With DFT-LDA, we obtain for InB7N8 [Amm2] (remark: doubtful) a directionally averaged hole effective mass (harmonic mean) of 1.077 mₑ.
Calculations on HgZnS2 [P3m1, trigonal] with DFT-LDA yield a directionally averaged hole effective mass (harmonic mean) of 0.218 mₑ, a Hill-averaged shear modulus GH of 10.11 GPa, a VRH-averaged elastic modulus E of 29.10 GPa, an elastic stiffness constant C11 of 90.27 GPa and an elastic stiffness constant C12 of 67.13 GPa.